| compound | space group | method | formation energy [eV per atom] |
|---|---|---|---|
| tetragonal K$_2$CaMgAs$_2$ | P-4m2, No. 115 | rVV10 | -0.81 |
| orthorhombic LaAg$_3$Al$_2$ | Cmmm, No. 65 | DFT-r2SCAN | -0.36 |
| tetragonal Ti$_2$Au$_4$Ni$_2$B | I4/mmm, No. 139 | SevenNet-l3i5 (machine-learned potential) | -0.04 |
| monoclinic YLu$_2$F$_3$Br$_6$ | C2/m, No. 12 | r2SCAN+D3(BJ) | -3.00 |